Computed values

crystal  symmetry  functional  remark  computed bandgap energy [eV]  experiment
Pd5PtSb2  Pbam, orthorhombic  DFT-r2SCAN  -  0.00  -
Ba3Th2ZrAs6  C2/m, monoclinic  r2SCAN+rVV10  -  0.18  -
MnZr4S8  R-3m, rhombohedral  DFT-HSE06  -  0.00  -
Sr2CoPdO6  P-1, triclinic  DFT-HSE06  -  0.79  -
Sn3S  Pmm2  r2SCAN+rVV10  -  0.00  -
NaLi3TiSe4  P-43m  r2SCAN+rVV10  -  2.46  -
Fr2NaDyI6  Fm-3m, cubic  DFT-HSE06  4f levels left out  4.22  -
Ba7Fe5Ge2O20  R-3m, rhombohedral  DFT-HSE06  -  0.00  -
PbMnInBr5  C2/c, monoclinic  DFT-HSE06  -  3.71  -
KCu6Cl12  R-3, rhombohedral  DFT-HSE06  -  0.00  -
Cs3Be2Cl8  R-3m, rhombohedral  DFT-HSE06  -  0.00  -
YZn3N3  P63/mmc, hexagonal  DFT-HSE06  -  1.85  -
C13H13ClN2O3  P21  DFT-HSE06  -  3.65  -
CaMgTi2O6  C2/c  DFT-r2SCAN  -  4.53  -
indium sesquitelluride  P61, hexagonal  DFT-HSE06  -  1.54  In2Te3 (sphalerite, high-temperature, F-43m): band gap 1.0 eV (298 K, approximate)
Sr2InNpS6  P21/c, monoclinic  r2SCAN+rVV10  -  0.43  -
Li3Y2TiS6  C2/m  DFT-HSE06  -  1.94  -
Ba3Zr2Se7  I4/mmm, tetragonal  DFT-HSE06  -  0.74  -
SrAgAs  I41md, tetragonal  r2SCAN+rVV10  -  0.00  -
MgZr2In5  Pbam  DFT-r2SCAN  -  0.00  -
C8H14CaN4O8S2  P-1, triclinic  r2SCAN+rVV10  -  3.34  -
Ba2GaZrSe5  Cmc21, orthorhombic  DFT-HSE06  -  0.00  -
Na5SbS4Br2  Amm2, orthorhombic  DFT-HSE06  -  3.37  -
C13H10BrN5O8  P1, triclinic  DFT-HSE06  -  2.81  -